DFT results

According to BLYP, Ga2CO(11-20) surface (#156) (film thickness 5.0 Å) (remark: doubtful: it includes the strain energy of another functional's geometry) has a γ_surf of 1.07 J/m^2.
At the DFT-PBE level, anti-CdI2-type dititanium monoxide(10-10) surface (film thickness 12.9 Å) shows a γ_surf of 2.61 J/m^2.